Q: What does B3LYP-D4/C-PCM with no outer waters give for the monocation [CeF(OH)(H₂O)₅]⁺ in water solution (distorted capped trigonal prismatic, doublet)?
A: The bond distance R(Ce–F) is 2.227 Å, the d(Ce–OH) is 2.300 Å, the shortest Ce–O(aqua) bond length is 2.605 Å and the longest Ce–OH2 bond length is 2.702 Å.